antipolar orthorhombic (Pbca) ZrO$_2$ doped with 6.25 cat.% Lu, charge-compensated by oxygen vacancies on 1.56% of the O sites, coherent with the (001) plane of the polar phase at 0% biaxial strain, in its own most stable orientation, one SQS supercell (Zr$_{30}$Lu$_2$O$_{63}$); DFT-LDA (remark: not checked against measurements); shortest pseudocubic lattice parameter: 5.007 Å; intermediate pseudo-cubic cell parameter: 5.026 Å; longest pseudocubic axis: 5.215 Å
HfO$_2$:Y,H (P21/c monoclinic) with 3.12% cation-site Y and 1.56% anion-site H, zero external stress, random alloy modelled by one Hf$_{31}$YO$_{63}$H SQS; HSE06 hybrid DFT (remark: not checked against measurements); shortest pseudocubic lattice parameter: 5.137 Å; intermediate pseudo-cubic cell parameter: 5.177 Å; longest pseudocubic axis: 5.309 Å
antipolar orthorhombic (Pbca) Hf$_{0.5}$Zr$_{0.5}$O$_2$ doped with 6.25 cat.% Tb, charge-compensated by oxygen vacancies on 1.56% of the O sites, zero external stress, random alloy modelled by one Hf$_{15}$Zr$_{15}$Tb$_2$O$_{63}$ SQS; DFT-LDA (remark: not checked against measurements); shortest pseudocubic lattice parameter: 4.986 Å; intermediate pseudo-cubic cell parameter: 5.046 Å; longest pseudocubic axis: 5.208 Å
monoclinic (P21/c) ZrO2 with Al on 12.5% of the cation sites and compensating vacancies on 3.12% of the O sites, with the dopants clustered on neighbouring sites, stress-free, Zr28Al4O62 cell; DFT (PBEsol) (remark: not checked against measurements); shortest pseudocubic lattice parameter: 5.100 Å; intermediate pseudo-cubic cell parameter: 5.144 Å; longest pseudocubic axis: 5.275 Å
Y- and Ta-codoped o-HfO$_2$ (Pca2₁), Y at 6.25% and Ta at 6.25% of the cation sublattice, coherent with the (001) plane of the polar phase at +2% biaxial strain, in its own most stable orientation, one SQS supercell (Hf$_{28}$Y$_2$Ta$_2$O$_{64}$); DFT (PBEsol) (remark: not checked against measurements); shortest pseudocubic lattice parameter: 4.969 Å; intermediate pseudo-cubic cell parameter: 5.130 Å; longest pseudocubic axis: 5.340 Å
HfO$_2$ (polar orthorhombic Pca2₁) doped with Sr on 6.25% of the cation sublattice and charge-balanced by vacancies on 3.12% of O sites, coherent with the (111) plane of the polar phase at -2% biaxial strain, in its own most stable orientation, one SQS supercell (Hf$_{30}$Sr$_2$O$_{62}$); r2SCAN meta-GGA (remark: not checked against measurements); shortest pseudocubic lattice parameter: 5.008 Å; intermediate pseudo-cubic cell parameter: 5.090 Å; longest pseudocubic axis: 5.234 Å
tetragonal polymorph of HfO$_2$ (P42/nmc) with 3.12% of its cation sites taken by Sr and 6.25% by Ta, zero external stress, random alloy modelled by one Hf$_{29}$Ta$_2$SrO$_{64}$ SQS; DFT (PBEsol) (remark: not checked against measurements; the tetragonal cell is distorted, and is tetragonal only on average); shortest pseudocubic lattice parameter: 5.083 Å; intermediate pseudo-cubic cell parameter: 5.086 Å; longest pseudocubic axis: 5.137 Å
polar orthorhombic (Pca21) ZrO2 with uncompensated vacancies on 3.12% of the O sites, clamped to the polar phase's (001) plane at +2% biaxial strain, in its own lowest orientation, Zr32O62 cell; DFT-LDA (remark: not checked against measurements); shortest pseudocubic lattice parameter: 4.938 Å; intermediate pseudo-cubic cell parameter: 5.118 Å; longest pseudocubic axis: 5.316 Å
t-phase Hf$_{0.5}$Zr$_{0.5}$O$_2$ (P42/nmc) anion-doped with Se on 6.25% of the anion sublattice, zero external stress, random alloy modelled by one Hf$_{16}$Zr$_{16}$O$_{60}$Se$_4$ SQS; DFT (PBEsol) (remark: not checked against measurements; the tetragonal cell is distorted, and is tetragonal only on average); shortest pseudocubic lattice parameter: 5.139 Å; intermediate pseudo-cubic cell parameter: 5.182 Å; longest pseudocubic axis: 5.346 Å
tetragonal polymorph of Hf$_{0.5}$Zr$_{0.5}$O$_2$ (P42/nmc) with 3.12% of its cation sites taken by La and 3.12% by P, zero external stress, random alloy modelled by one Hf$_{15}$Zr$_{15}$LaPO$_{64}$ SQS; DFT (PBEsol) (remark: not checked against measurements); shortest pseudocubic lattice parameter: 5.076 Å; intermediate pseudo-cubic cell parameter: 5.082 Å; longest pseudocubic axis: 5.191 Å
ZrO$_2$ (polar orthorhombic Pca2₁) doped with Gd on 12.5% of the cation sublattice and charge-balanced by vacancies on 3.12% of O sites, coherent with the (001) plane of the polar phase at +2% biaxial strain, in its own most stable orientation, one SQS supercell (Zr$_{28}$Gd$_4$O$_{62}$); r2SCAN meta-GGA (remark: not checked against measurements); shortest pseudocubic lattice parameter: 5.069 Å; intermediate pseudo-cubic cell parameter: 5.224 Å; longest pseudocubic axis: 5.415 Å
Sn:ZrO$_2$ in the antipolar Pbca phase, 6.25 cation% Sn, coherent with the (001) plane of the polar phase at -2% biaxial strain, in its own most stable orientation, one SQS supercell (Zr$_{30}$Sn$_2$O$_{64}$); r2SCAN meta-GGA (remark: not checked against measurements); shortest pseudocubic lattice parameter: 4.966 Å; intermediate pseudo-cubic cell parameter: 5.191 Å; longest pseudocubic axis: 5.267 Å
antipolar orthorhombic (Pbca) Hf0.5Zr0.5O2 with Ba on 6.25% of the cation sites and W on 6.25% of the cation sites, stress-free, one quasi-random Hf14Zr14Ba2W2O64 cell; DFT-LDA (remark: not checked against measurements); shortest pseudocubic lattice parameter: 5.021 Å; intermediate pseudo-cubic cell parameter: 5.066 Å; longest pseudocubic axis: 5.211 Å
Pbca ZrO$_2$ doped with 3.12% Mg on the cation sublattice, with 1.56% charge-compensating plus 1.56% uncompensated vacancies on the O sublattice, zero external stress, random alloy modelled by one Zr$_{31}$MgO$_{62}$ SQS; DFT-LDA (remark: not checked against measurements); shortest pseudocubic lattice parameter: 4.982 Å; intermediate pseudo-cubic cell parameter: 5.033 Å; longest pseudocubic axis: 5.197 Å
polar orthorhombic (Pca21) Hf0.5Zr0.5O2 with Ca on 6.25% of the cation sites and compensating vacancies on 3.12% of the O sites, clamped to the polar phase's (001) plane at 0% biaxial strain, in its own lowest orientation, one quasi-random Hf15Zr15Ca2O62 cell; r2SCAN meta-GGA (remark: not checked against measurements); shortest pseudocubic lattice parameter: 5.056 Å; intermediate pseudo-cubic cell parameter: 5.118 Å; longest pseudocubic axis: 5.272 Å
monoclinic (P21/c) ZrO2 with Ba on 6.25% of the cation sites and Ta on 12.5% of the cation sites, stress-free, one quasi-random Zr26Ta4Ba2O64 cell; DFT (PBEsol) (remark: not checked against measurements); shortest pseudocubic lattice parameter: 5.174 Å; intermediate pseudo-cubic cell parameter: 5.226 Å; longest pseudocubic axis: 5.311 Å